Compound & Symmetry & System & Method & Remark & Result \\
\hline
α-Al2O3 & - & carbon-yttrium pair (C_O–Y_Al), charge +3, spin 1/2, about C1 symmetry, nucleus: O with 4 Al at 1.84 to 1.96 Å, 2.52 Å from the atom with the most spin & HSE06 & - & isotropic ¹⁷O hyperfine coupling a -15.0 MHz; axial ¹⁷O hyperfine coupling b (A∥ = a + 2b) -6.12 MHz; net spin on the atom (in its Voronoi cell) 0.035 electrons; net s spin on the atom (in its PAW sphere) 0.002 electrons; net p spin on the atom (in its PAW sphere) 0.027 electrons \\
monoclinic HfO2 & P2_1/c & lutetium-niobium pair (Lu_Hf–Nb_Hf), charge +1, spin 1/2, about C1 symmetry, nucleus: O with 3 Hf at 2.06 to 2.16 Å, 2.65 Å from the atom with the most spin & DD-PBE0 on HSE06 geometries & - & isotropic ¹⁷O hyperfine coupling a -11.8 MHz; axial ¹⁷O hyperfine coupling b (A∥ = a + 2b) -13.2 MHz; net spin on the atom (in its Voronoi cell) 0.077 electrons \\
monoclinic ZrO2 & P21/c & Nb on Zr's site next to interstitial O, charge 0, spin 1/2, about C1 symmetry, nucleus: O with 3 Zr at 2.04 to 2.18 Å, 2.56 Å from the atom with the most spin & DD-PBE0 on HSE06 geometries & this charge is never the stable one & isotropic ¹⁷O hyperfine coupling a -6.97 MHz; axial ¹⁷O hyperfine coupling b (A∥ = a + 2b) -5.30 MHz; quadrupole coupling eQVzz/h of ¹⁷O -0.85 MHz; net spin on the atom (in its Voronoi cell) 0.029 electrons \\